DFT results

B2GP-PLYP-D3(BJ)//ωB97X-D3(BJ) gives gaseous RuOCl4 (name: tetrachlorooxoruthenium) (remark: not checked against measurements; this method's vertical and adiabatic electronic energies are in an impossible order, so at least one is poor) an ionisation energy (vertical) of 10.42 eV and an adiabatic ionisation energy to the rearranged cation of 10.69 eV.
harmonic transition-state theory on optB88-vdW//rev-vdW-DF2 gives the reaction Ru(MeCp)2* → Ru(cyclo[C(CH2)CHCHCHCH])(MeCp)* + H* on Ru(0001) precovered with 10.1 H per nm² (1.59 nm² cell) (remark: the same calculation in rev-vdW-DF2 missed its lab check on clean surfaces' barriers; the search may have missed a lower arrangement of the layer; may be too fast, as any rise to the separated fragments isn't counted) a lg(k_fwd/s⁻¹) at 200 °C of 6.9, a lg(k_fwd/s⁻¹) at 300 °C of 8.0 and a lg(k_fwd/s⁻¹) at 400 °C of 8.7.